Calculated properties

MnFeO$_{4}$ (Cmmm, #65) by r²SCAN -> calculated energy gap 0.0 eV
CsClF (Pbam, #55) by r2SCAN+rVV10 -> calculated energy gap 3.6 eV
Hg$_{3}$SnF$_{6}$ (C2/m, #12) by HSE06 -> calculated energy gap 2.7 eV
LuNiGe$_{3}$ (Cmmm, #65) by r²SCAN -> calculated energy gap 0.0 eV